LDA predicts that C16H15 (space group P-1) (remark: doubtful) has a harmonic average of the effective mass of holes over crystal directions of 1.952 m_0.
vdW-DF2 predicts that SnZn4S3Se2 (space group Imm2, No. 44) has a harmonic average of the effective mass of holes over crystal directions of 1.114 m_0.
r²SCAN+D3(BJ) predicts that C20H18 (space group C2, No. 5) has a harmonic average of the effective mass of holes over crystal directions of 3.155 m_0.
PBEsol predicts that NaFeAlH6 (space group P312) (-1.5% biaxial strain in the (0001) plane) (remark: doubtful) has a harmonic average of the effective mass of holes over crystal directions of 7.737 m_0.
PBEsol gives Ba2PbTeO6 (space group C2/m, No. 12) a harmonic average of the effective mass of holes over crystal directions of 0.903 m_0.
vdW-DF-C09 predicts that LaLuO3 (space group P3m1, No. 156) has a harmonic average of the effective mass of holes over crystal directions of 1.078 m_0.
r2SCAN predicts that Au3TaS3Te (space group R3m, No. 160) has a harmonic average of the effective mass of holes over crystal directions of 0.492 m_0, a modulus of rigidity (Hill average) of 17.94 GPa, a VRH-averaged elastic modulus E of 46.00 GPa, an elastic constant C11 of 62.59 GPa and an elastic constant C12 of 22.61 GPa.
LDA predicts that NaCP (space group Cm, No. 8) (at 0.5 gigapascals) (remark: doubtful) has a harmonic average of the effective mass of holes over crystal directions of 1.570 m_0.
r²SCAN+D4 gives MgZn3Se4 (space group Cm, No. 8) a harmonic average of the effective mass of holes over crystal directions of 0.404 m_0.
LDA predicts that CuGa2PS2 (space group I-4m2, No. 119) ([001] axis strained uniaxially by +4.5%) has a harmonic average of the effective mass of holes over crystal directions of 0.227 m_0, a strain energy per atom of 9.706 meV atom⁻¹ and a uniaxial stress (tension positive) of 3.845 GPa.
LDA gives GaO (space group Imm2, No. 44) a harmonic average of the effective mass of holes over crystal directions of 0.658 m_0.
LDA gives PtS2Cl6 (space group P-1, No. 2) (remark: doubtful) a harmonic average of the effective mass of holes over crystal directions of 2.600 m_0.